{"formula": "(101) surface of α-cristobalite SiO2 with 4.9 Q³ silanols/nm²", "case": "band of the rock of CH3 bonded to Si (mixed with the antisymmetric Si-C stretch of CH3 bonded to Si; the 2nd highest in wavenumber of 3 such; 2 modes per cell) at the reacting site before the step O-SiMe3* + MgCp2 → O-Mg(C5H5)* + Si(C5H5)Me3 (earlier: SiMe3(NMe2) binds at O-H and loses NMe2 as HNMe2), 1.6 nm² cell", "xc": "PBEsol", "remark": "not checked against measurements; rough, from few k-points", "infrared intensity (per cell, summed over both in-plane directions) [km/mol]": 97}